According to DFT (r2SCAN), Sr2GaSi3 (space group Fmmm) has a L* (CIELAB colour) of 59, an a* of 5, a b* (CIELAB color) of -11 and a metric chroma C*ab of 12.
At the DFT (r2SCAN) level, hexagonal Mg3PdY3Zn2 (space group P-62m) shows an average QTAIM charge of Y of 1.52 e, an average QTAIM charge of Mg of 1.28 e, an average QTAIM charge of Pd of -3.43 e and an average QTAIM charge of Zn of -2.48 e.